Formula  Symmetry  Functional  Remark  Total magnetic moment per atom [μ_B/atom]
Mg2VSe4F  Pm  r²SCAN+rVV10  the magnetic order is undecided  0.2
MnMoO4  P-421m  r²SCAN+U  -  0.8
FeScTaO5  P21  r²SCAN+U  -  0.0
Mg2ZrAu  C2/m  r²SCAN  -  0.0
Ti5Ru7Sb3  R3m  r²SCAN  the magnetic order is undecided  0.0
Lu3Co4Tl3  Cmmm  r²SCAN  the magnetic order is undecided  0.7
LiMgNiFeO4  I-4m2  r²SCAN+U  -  0.0
NiPd2O5  P-1  r²SCAN+U+rVV10  -  0.0
wurtzite-derived MnGeN2  -  r²SCAN  -  0.0
Mg3ScAlN4  Pnnm  r²SCAN  -  0.0
BiRu2O5  P-1  r²SCAN+rVV10  -  0.0
K3BiO4  P2/c  r²SCAN  -  0.0
LiMnO2  P21/c  r²SCAN+U  -  0.0
Sr2SnWO6  P21  r²SCAN  -  0.0
Sc4MgSi2  Cmcm  r²SCAN  the magnetic order is undecided  0.0
antiperovskite Ba3SnO  Pm-3m  r²SCAN+rVV10  -  0.0